Calculated properties

We ran r2SCAN+rVV10 on PbGa2HfCl8 (space group P2/m) and found that its lead 6s occupation number per atom is 2.0, its occupied Pb 6s band centre relative to the VBM is -6.93 eV, its lead 6p occupation number per atom is 1.2, its gallium 4s occupation number per atom is 1.9, its occupied Ga 4s band centre relative to the VBM is -2.55 eV and its gallium 4p occupation number per atom is 0.8.

We ran r2SCAN shifted to the HSE06 gap on Cs2ReF6 (cesium hexafluororhenate(IV)) (space group P-3m1, No. 164) and found that its long-wavelength limit of the optical refractive index n∞ is 1.55, its high-frequency dielectric constant is 2.42, its RI at 589 nm is 1.57, its optical anisotropy Δn in the long-wavelength limit is 0.019, its birefringence (λ = 589 nm) is 0.020 and its Abbe number (νd) is 74.

When Rh1 Sn2 Y1 (space group Cmcm, No. 63) is calculated with r²SCAN, the unscreened Drude ħω_p is 3.70 eV, the lowest bare plasma energy over all polarisations is 3.30 eV, the lowest plasmon energy is 14.47 eV, the opaque-surface solar absorptance α_sol is 48 %, the VLT (10 nm film) is 28 % and the hyperbolic window width is 0.00 eV.

We ran r2SCAN+rVV10 on Na2SmTbSe4 (space group P2/m) and found that its hole effective mass along b is 0.69 m_e, its a-axis hole effective mass is 0.69 m_e and its hole effective mass perpendicular to the ab plane is 1.7 m_e.

We ran r²SCAN on In2 P1 Sr8 (space group C2/m, No. 12) and found that its logarithmic derivative of the magnetic moment with respect to volume is -0.34 and its modulus of hydrostatic compression is 16.4 GPa.

When Fe1 Ni6 Zn5 (space group Cmmm, No. 65) is calculated with r²SCAN, the density of states at the Fermi energy is 0.35 per eV per atom.

We ran r2SCAN+rVV10 on Rb4AuBr7 (space group C2/m) and found that its unscreened Drude ħω_p is 1.98 eV, its lowest bare plasma energy over all polarisations is 0.01 eV, its lowest plasmon energy is 2.58 eV, its spectral width of the transmission window above the plasmon is 0.76 eV, its opaque-surface solar absorptance α_sol is 71 % and its VLT (10 nm film) is 93 %.

When Tb2CuGe4O12 (space group P-1) is calculated with r2SCAN+U, the average Bader volume per Tb atom is 14.0 Å³, the average Bader volume per Cu atom is 10.6 Å³, the average Bader volume per Ge atom is 7.8 Å³ and the average Bader volume per O atom is 15.2 Å³.

We ran r2SCAN+rVV10 on K3Ce3MgSe8 (space group R-3m) and found that its cell volume per atom is 31 A^3/atom.

When Ag1 Mg1 Sn1 Zr1 (space group Pmmm, No. 47) is calculated with r²SCAN, the unscreened Drude ħω_p is 4.38 eV, the lowest bare plasma energy over all polarisations is 3.30 eV, the lowest plasmon energy is 14.15 eV, the opaque-surface solar absorptance α_sol is 48 %, the VLT (10 nm film) is 27 % and the hyperbolic window width is 0.00 eV.

When Cr1 S1 Se1 (space group P63mc, No. 186) is calculated with r2SCAN+rVV10, the valence-band separation Ev1 − Ev2 within the VBM spin channel is 0.03 eV.

We ran r²SCAN on Al6 La1 Ni6 (space group Immm, No. 71) and found that its PDOS(EF) of lanthanum 5d orbitals per eV per atom of La is 0.71, its PDOS(EF) of lanthanum 4f orbitals per eV per atom of La is 0.072, its PDOS(EF) of nickel 3d orbitals per eV per atom of Ni is 0.58 and its PDOS(EF) of aluminum 3p orbitals per eV per atom of Al is 0.39.

When Pt2 Si2 Sr1 (space group P4/nmm, No. 129) is calculated with r²SCAN, the imaginary part of the interband dielectric function at 3 eV is 7.4 and the imaginary part of the interband dielectric function at 5 eV is 6.0.

We ran r²SCAN on C1 Cr4 P2 (space group P-62m, No. 189) and found that its PDOS(EF) of chromium 3d orbitals per eV per atom of Cr is 0.51, its PDOS(EF) of carbon 2p orbitals per eV per atom of C is 0.095 and its PDOS(EF) of phosphorus 3p orbitals per eV per atom of P is 0.080.

When Gd2Cu2O2SeS (space group P4mm) is calculated with r2SCAN shifted to the HSE06 gap, the calculated offset of the absorption onset above the band gap is 0.13 eV, the direct absorption edge (α = 10 μm⁻¹) is 3.30 eV, the 589 nm absorption coefficient due to k-conserving transitions is 0.00 per μm and the maximum theoretical PV efficiency for a 0.5-micrometer-thick absorber (direct absorption only) is 9.5 %.

We ran r2SCAN+U on Ca1 Cr1 O5 P1 (space group C2/c, No. 15) and found that its 11 component of the elastic stiffness tensor in Voigt notation is 207 GPa, its 12 component of the elastic stiffness tensor in Voigt notation is 70.6 GPa, its 13 component of the elastic stiffness tensor in Voigt notation is 56.6 GPa, its 22 component of the elastic stiffness tensor in Voigt notation is 315 GPa, its 23 component of the elastic stiffness tensor in Voigt notation is 92.8 GPa and its 33 component of the elastic stiffness tensor in Voigt notation is 222 GPa.

When Ca5Cu2Ag (space group I4/mcm) is calculated with r²SCAN, the volume-normalised absorption cross-section of a small spherical particle in water over 400–700 nm is 50 μm²/μm³ and the volume-normalised absorption cross-section of a small spherical particle in water over 700–1350 nm is 4.5 μm²/μm³.

When Al1 Re3 Sc2 (space group P63/mmc, No. 194) is calculated with r²SCAN, the Re–Re nearest-neighbor distance is 2.55 Å, the nearest-neighbour bond length d(Re–Al) is 2.66 Å and the nearest-neighbour bond length d(Sc–Re) is 3.06 Å.

When Fe4 Ni15 Rh1 (space group P4/mmm, No. 123) is calculated with r²SCAN, the Rh magnetic moment is 0.83 μ_B.

When F5 Mn1 Y1 (space group C2/c, No. 15) is calculated with r2SCAN+U, the maximum local spin magnetic moment μ_spin within a sphere is 4.21 μ_B, the average spin splitting in the highest 1 eV of occupied states is 0.003 eV and the mean spin splitting ⟨ΔEs⟩ of the empty bands (lowest 1 eV) is 0.019 eV.

When Ag3 As2 Fr3 (space group R-3m, No. 166) is calculated with r2SCAN+rVV10, the average Bader volume per Fr atom is 40.7 Å³, the average Bader volume per Ag atom is 26.4 Å³ and the average Bader volume per As atom is 33.8 Å³.

We ran r2SCAN+rVV10 on As1 Sb1 Sr1 (space group Cm, No. 8) and found that its imaginary part of the interband dielectric function at 3 eV is 16 and its imaginary part of the interband dielectric function at 5 eV is 9.8.

We ran r2SCAN+U on Mn1 Ni2 O8 Pt1 (space group P2/m, No. 10) and found that its heat of formation is -1.0 eV atom⁻¹.

When Ba1 Ca2 In4 Sr1 (space group R-3m, No. 166) is calculated with r²SCAN, the absorptive part ε2 of the interband dielectric function averaged from 800 to 2500 nm is 22.